| Crystal | Space group | Theory | Result |
|---|---|---|---|
| In5PdLa3 | P-62m, hexagonal | r2SCAN | ε_2^inter(3 eV) 11; ε_2^inter(5 eV) 7.6 |
| PaLiCs2Se4 | P2/m, monoclinic | HSE06 | calculated lowest direct bandgap 2.24 eV; calculated band gap with SOC 2.05 eV; calculated lowest direct energy gap with spin–orbit effects 2.05 eV |
| Re2Cs3OF10 | I4/mmm, tetragonal | r2SCAN | Bader partial charge averaged over Cs sites 0.95 e; Bader partial charge averaged over Re sites 2.65 e; Bader partial charge averaged over O sites -0.99 e; Bader partial charge averaged over F sites -0.72 e |
| Mn4B2S6O25 | P-3 | r²SCAN+U shifted to the HSE06 gap | refractive index for 589 nm light polarised normal to the c axis 1.63; refractive index n_c at 589 nm 1.65 |
| AgNdBaTe2Se | Cmcm, orthorhombic | r²SCAN+rVV10 | electron density-of-states effective mass 0.56 m₀; N_c at room temperature 1e+19 per cm³; energy of the next conduction band above the lowest one 0.31 eV; hole effective mass 0.53 m₀; m_dh* 0.64 m₀; effective density of states in the valence band at room temperature 1.3e+19 per cm³ |
| CuCoYLa | Amm2, orthorhombic | r2SCAN | EFG V_zz (Co) 3.51 ×10²¹ V/m²; asymmetry parameter of the electric field gradient at Co 0.12; unsigned quadrupole coupling constant (QCC) of Co 35.7 MHz; highest Co NQR frequency 7.63 MHz; EFG V_zz (Cu) -7.31 ×10²¹ V/m²; asymmetry parameter of the electric field gradient at Cu 0.20 |
| AuScLa | P4/nmm, tetragonal | r2SCAN | ε_2^inter(0.5 eV) 33; ε_2^inter(0.75 eV) 21; ε_2^inter(1 eV) 19; ε_2^inter(1.25 eV) 21; ε_2^inter(1.5 eV) 22; ε_2^inter(2 eV) 23 |
| BiEu3O7 | P-1, triclinic | r2SCAN | magnetic polarization J 1.31 T |